DFT results

a free-standing (001) film of 6 cation layers cut from monoclinic (P21/c) ZrO2, at +1.5% biaxial strain, bare by one-shot HSE06 on r2SCAN+rVV10 orbitals and geometries (remark: this method missed its lab check; the k-mesh can miss a band edge) => ionisation potential from the bulk valence band maximum averaged over the two faces 8.24 eV